Simulation summary

According to scalar-relativistic LDA, an isolated neutral S–Ta atom pair (lowest-lying state found, measured from the free-atom dissociation limit) (remark: not checked against measurements; lacks spin-orbit coupling, which matters here) has an interatomic potential at 1.5 Å of 6.603 eV, an interatomic potential at 1.6 Å of 0.859 eV, an interatomic potential at 1.8 Å of -5.124 eV and an interatomic potential at 2 Å of -6.998 eV.

At the scalar-relativistic PBE0 level, the Fe + Fe system (two neutral atoms in free space) (lowest-lying state found, measured from the free-atom dissociation limit) (remark: not checked against measurements) shows an interatomic potential at 2 Å of -0.336 eV.